Simulation summary

InAlSb2 (P3m1), neutral In vacancy, 36-atom cell; DFT-PBE; computed largest energy gap near the Fermi level: 0.341 eV; computed energy of the lowest unoccupied state relative to the highest occupied state: 0.000 eV